Sr2BiO2(AsO4) (Cmc2_1) by GGA-PBE → computed band gap 3.1 eV
magnesium ruthenium iridium antimonide (MgRuIrSb) (P4/nmm) by r²SCAN → bulk modulus 184 GPa